Simulation summary

According to r²SCAN, Gd3 La5 O12 (P1, #1) has an effective density of states for holes at T = 300 K of 3.7e+20 cm⁻³, a separation of the two highest valence bands in the VBM spin channel of 0.00 eV and an energy spacing ΔE between the α- and β-spin valence-band tops of 0.06 eV.

According to r²SCAN, Au1 La3 Si3 (Imm2, #44) has a G-modulus of 40.6 GPa, a modulus of elasticity of 103 GPa, a Poisson ratio (ν) of 0.27, a calculated density of 6.62 g/cm³, a bulk modulus of elasticity of 75.9 GPa and an elastic anisotropy (universal index) of 0.24.

At the r²SCAN level, the 155Gd Mössbauer spectrum of Gd1 Li1 P2 S6 (P-1, #2) shows a Gd isomer shift relative to the SmPd₃ source of 0.60 mm/s, a Gd quadrupole coupling constant of -3.62 mm/s, a zz component of the Gd electric-field-gradient tensor in its principal axis system of -8.22 ×10²¹ V/m² and a gadolinium electric field gradient (EFG) asymmetry parameter of 0.62.

At the r²SCAN+rVV10 level, I3 Se1 (C2/m, #12) shows an electron DOS effective mass of 1.6 mₑ, a 300 K effective density of conduction-band states NC of 5.3e+19 cm⁻³, an energy separation to the next conduction band of 0.20 eV, a mh of 0.47 mₑ, a DOS effective mass m*_DOS (holes) of 1.7 mₑ and an effective density of states for holes at T = 300 K of 5.7e+19 cm⁻³.

At the r²SCAN level, Ag6 Al2 Zn3 (R-3m, #166) shows a closest Ag–Al contact distance of 2.77 Å and a closest Ag–Zn contact distance of 2.77 Å.

According to r²SCAN, Eu1 H6 Ir1 Tl1 (F-43m, #216) has an electron DOS effective mass of 0.61 mₑ, a 300 K effective density of conduction-band states NC of 1.2e+19 cm⁻³, an E(next same-spin CB) − E(lowest CB) of 2.34 eV, a separation between the spin-up and spin-down conduction band minima of 0.18 eV, a separation of the two highest valence bands in the VBM spin channel of 0.00 eV and an energy spacing ΔE between the α- and β-spin valence-band tops of 1.36 eV.

At the r²SCAN level, HfTi5In2 (I4/mmm) shows a Hf 5d contribution to N(EF) in states per eV per Hf atom of 0.72, a Ti 3d contribution to N(EF) in states per eV per Ti atom of 0.86, an In 5s contribution to N(EF) in states per eV per In atom of 0.012 and an In 5p contribution to N(EF) in states per eV per In atom of 0.21.

According to r²SCAN+U, Ag1 Cu1 F3 (C2/c, #15) has a largest spin magnetic moment in an atom-centered sphere of 0.79 Bohr magnetons and an energy of the lowest competing magnetic order relative to the lowest altermagnetic order of -5.7 meV per magnetic atom.